When Ga on Al's site next to interstitial H in θ-Al2O3 [C2/m] (charge 0, spin 1/2, on the Al site with 4 O at a mean 1.77 Å, about C1 symmetry, nucleus: O with 1 Ga at 1.89 Å and 3 Al at 1.93 to 1.98 Å, 2.28 Å from the atom with the most spin) is calculated with r²SCAN on HSE06 geometries (remark: this charge is never the stable one; in a test radical the isotropic part was over 25% off the all-electron value), the isotropic ¹⁷O hyperfine constant A_iso is -34.1 MHz and the axial component of the ¹⁷O hyperfine tensor, (A∥ − A_iso)/2 is -6.73 MHz.